Experiment gives undoped HgS (α (trigonal)) a band gap of 2.0 eV. DFT-LDA predicts that a neutral S vacancy in HgS (space group P42/mnm) (32-atom cell) has a computed width of the largest electronic gap close to E_F of 0.378 eV and a computed HOMO-LUMO energy gap ΔE_HL of 0.378 eV.
BLYP gives Pb(In) in Ag5In intermetallic (space group P-62m) (1 in 6) an average DOS within approximately ±0.4 eV of the Fermi level of 0.283 states/eV per atom.
DFT (PBEsol) predicts that a slab model of the (100) surface of nickel disulphide (about 9 Å thick, with Te for the outermost S) has an average nearest-neighbor distance of 2.207 Å, a thickness between the outermost atoms of 9.185 Å and a nearest-neighbor distance between a substituted site and the rest of the film of 2.451 Å.
HSE06 hybrid DFT predicts that V(F) (q = 0) in chromium aluminum fluoride (CrAlF6) (space group P-31c) (48-atom cell, from the pure elements) (remark: doubtful: it includes the strain energy of another functional's geometry) has a formation energy E_f of 4.82 eV.
TASK predicts that HfTa3N6 (space group P21/m) has an average DOS within approximately ±0.4 eV of the Fermi level of 0.204 states/eV per atom.
DFT (PBEsol) predicts that a slab model of the (110) surface of Rh4Pt5 intermetallic (about 12 Å thick ({100} on the underlying cubic axes)) has a work function Φ of 5.56 eV.
DFT (PBEsol) gives the (11-20) surface plane of Sc2CuGa3 intermetallic (space group P3m1) (8.4 Å film) a surface formation energy of 1.64 J/m².
MACE-MPA-0 (machine-learned potential) predicts that the (010) surface of Ga3P2As (space group Cc) (5.8 Å film) has a surface formation energy of 0.66 J/m².